First-principles data

Compound & Theory & Energy of mixing from GaN and AlN in the F-43m structure [meV/atom] \\
\hline
CuAu-ordered AlGaN₂ & DFT-PBEsol & 1.231 \\